hybrid DFT (HSE06) gives MnFe<sub>2</sub>Co<sub>3</sub> in P4/mmm a bulk elastic modulus of 141 GPa.
DFT (PBEsol) predicts that V<sub>5</sub>Ag in Cmmm has a bulk elastic modulus of 184 GPa.
DFT (PBEsol) gives Co<sub>2</sub>PtPd in P4/mmm a bulk elastic modulus of 234 GPa.
DFT (r2SCAN) predicts that AgSn<sub>4</sub> in Ccce has a bulk elastic modulus of 56 GPa.
DFT (PBEsol) predicts that Ti<sub>2</sub>NiAl<sub>9</sub> in P-1 has a bulk elastic modulus of 103 GPa.
MACE-MPA-0 (machine-learned potential) predicts that TiAuB in P-3m1 has a bulk elastic modulus of 79 GPa.
DFT (PBEsol) gives CdHf3N4 in Pm-3m a bulk elastic modulus of 253 GPa.
SG4 gives KGeP in R3m a bulk elastic modulus of 40 GPa.
PET-MAD-S 1.6 (machine-learned potential) predicts that Ga3Al2P2Bi3 in R3m has a bulk elastic modulus of 52 GPa.
PET-OMat-S (machine-learned potential) predicts that Ta<sub>4</sub>Nb<sub>2</sub>Mo<sub>3</sub>W<sub>3</sub> in I4/mmm has a bulk elastic modulus of 226 GPa.
MACE-MPA-0 (machine-learned potential) gives Mg<sub>5</sub>TiAl<sub>2</sub> in C222 a bulk elastic modulus of 55 GPa.
MACE-MPA-0 (machine-learned potential) predicts that AsInO<sub>3</sub> in Pna2<sub>1</sub> has a bulk elastic modulus of 82 GPa.
HSE06+D3(BJ) predicts that SbGaTe<sub>3</sub> in P2<sub>1</sub>/m has a bulk elastic modulus of 39 GPa.
MACE-MPA-0 (machine-learned potential) gives HfTi<sub>2</sub>VN<sub>4</sub> in P3m1 a bulk elastic modulus of 256 GPa.
SevenNet-0 (machine-learned potential) predicts that Ti2FeSn3 in Cmmm (remark: not the ground state) has a bulk elastic modulus of 91 GPa.
PET-OMat-S+D3(BJ) (machine-learned potential) predicts that ordered Mg<sub>0.25</sub>Cd<sub>0.25</sub>Zn<sub>0.5</sub>O in P3m1 has a bulk elastic modulus of 117 GPa.
PET-MAD-S 1.6 (machine-learned potential) predicts that La<sub>2</sub>GeCN<sub>4</sub>F<sub>2</sub> in C2/m has a bulk elastic modulus of 54 GPa.
DFT (PBEsol) gives Sb<sub>2</sub>O<sub>2</sub>Se in I4/mmm a bulk elastic modulus of 95 GPa.
PET-OMAD-S (machine-learned potential) gives ordered Hf<sub>0.75</sub>Zr<sub>0.25</sub>IrAs in P-43m a bulk elastic modulus of 146 GPa.
MACE-MPA-0 (machine-learned potential) predicts that RhIr<sub>2</sub>Mg<sub>3</sub> in P4/mmm has a bulk elastic modulus of 130 GPa.
DFT (PBEsol) predicts that ordered Cd<sub>0.2</sub>Zn<sub>0.8</sub>S<sub>0.8</sub>Se<sub>0.2</sub> in Imm2 has a bulk elastic modulus of 72 GPa.
DFT (PBEsol) gives WMoSiGe3 in Cm a bulk elastic modulus of 195 GPa.
DFT (PBEsol) predicts that Pd3Ni3CuAu2In3 in P-1 has a bulk elastic modulus of 167 GPa.
DFT (PBEsol) gives RuPtCuAl in Pmmm a bulk elastic modulus of 225 GPa.